Calculations on Ta(HCl)(NH2)Cl2 adsorbed on N-terminated ε-TaN(10-11) with rev-vdW-DF2 (remark: some starts fell apart, so it may be short-lived) yield an intra-adsorbate Ta–N bond length of 2.11 Å and a longest N-H bond length in the adsorbate of 1.03 Å.